compound	symmetry	theory	remark	enthalpy of mixing ΔH$_{mix}$ from the I4/mcm end members CaTiO$_{3}$ and SrTiO$_{3}$ [meV atom⁻¹]
CaO$_{6}$SrTi$_{2}$	#121	MACE-MPA-0 (machine-learned potential)	doubtful: the cell and its end members may not have kept one structure	5.661